Calculated properties

* gas-phase dissociative ionization e⁻ + SnH3(SMe) → SnH3 + SMe⁺ (rearranged) + 2 e⁻: PBE0-D3(BJ)//ωB97X-D3(BJ) (remark: not checked against measurements) Eth (thermochemical, 0 K) 10.85 eV
* gas-phase dissociative ionization e⁻ + BCpMe2 → BCpMe⁺ + CH3 + 2 e⁻: B2GP-PLYP-D3(BJ)//ωB97X-D3(BJ) (remark: not checked against measurements) Eth (thermochemical, 0 K) 8.57 eV